DFT results

HSE03 run on Cl8TaY [P2, #3] finished: calculated smallest direct gap = 2.922 eV
HSE06@PBE run on AuBS2 [I-42d, #122] finished: calculated smallest direct gap = 2.557 eV
PBEsol run on Ga2PAs [Cmm2], -3% uniaxial strain along [100] finished: calculated smallest direct gap = 0.963 eV; vs measured: GaP0.5As0.5 (alloy, F-43m): smallest direct gap 2.04 eV (polycrystal, 1e+17 carriers per cm³, 300 K, electroreflectance)
rVV10 run on MoSeTe [P-6m2, #187] finished: calculated smallest direct gap = 0.476 eV
WC run on carbon dioxide (CO2) [P213, #198] finished: calculated smallest direct gap = 4.158 eV
r2SCAN+D3(BJ) run on BrS3, 2D sheet finished: calculated smallest direct gap = 0.302 eV
HSE06 run on ordered In0.2Ga0.8As [Imm2, #44] finished: calculated smallest direct gap = 0.746 eV; vs measured: In0.2Ga0.8As (alloy, F-43m): band gap 1.13 eV (film, 300 K, direct, epitaxial single crystal on (100) GaAs, n = 1e17 to 1e18 cm-3, electroreflectance)
PBE run on O6SnSr2Ti [Amm2, #38] finished: calculated smallest direct gap = 3.093 eV
r2SCAN run on BaMgMoO8W [I-4, #82] finished: calculated smallest direct gap = 3.701 eV
HSE06 run on alpha-elemental boron [R-3m, #166] finished: calculated smallest direct gap = 2.504 eV; vs measured: B (amorphous): smallest direct gap 1.38 eV (film, from spectral dependence of imaginary permittivity, optical constants)
HSE06@PBE run on HfS5SeZr2 [P3m1, #156], under +4.5% shear between [1-100] and [11-20] finished: calculated smallest direct gap = 1.744 eV
HSE06@PBE run on hexagonal tungstia [P6/mmm, #191] finished: calculated smallest direct gap = 2.934 eV; vs measured: WO3 (P21/c): smallest direct gap 3.5 eV (direct optical gap, photoelectrochemical)